First-principles data

| Compound | Case | Theory | Remark | Result |
|---|---|---|---|---|
| the reaction Ru(CH3CH(CH2)CH3)F4* + H* → RuF4* + CH3CH(CH3)CH3* on Al/Ru-terminated RuAl(110) | - | rev-vdW-DF2 | a much lower path may exist | Ru–C distance in the transition state, breaking bond 2.25 Å; d_TS(C-H), forming bond 1.71 Å; imaginary frequency of the transition state (magnitude, rigid slab) 457 cm^-1; net adsorbate charge at the transition state from Bader analysis -2.23 e; ZPE correction to E_a,fwd -0.01 eV |
| the reaction Ru(dmbd)(CO)3* → Ru(CO)3* + dmbd* on Ru(0001) precovered with 7.5 CO per nm² | 1.59 nm² cell, dmbd: 2,3-dimethylbutadiene | rev-vdW-DF2 | DFT didn't follow the whole path; an earlier saddle may be higher | Ru–C distance in the transition state, breaking bond 2.84 Å; imaginary frequency of the transition state (magnitude, rigid slab) 162 cm^-1; net adsorbate charge at the transition state from Bader analysis -1.09 e; ZPE correction to E_a,fwd -0.10 eV |
| reaction Ru(cyclo[C(CHCH3)CHCHCHCH])* → Ru* + cyclo[C(CHCH3)CHCHCHCH]* on Ru/Si-terminated CsCl-type RuSi(110) precovered with 12.3 Si per nm² | 0.97 nm² cell | rev-vdW-DF2 | the surface itself rearranges | Ru–C distance in the transition state, breaking bond 2.92 Å; imaginary frequency of the transition state (magnitude, rigid slab) 67 cm^-1; net adsorbate charge at the transition state from Bader analysis -1.41 e; ZPE correction to E_a,fwd -0.06 eV |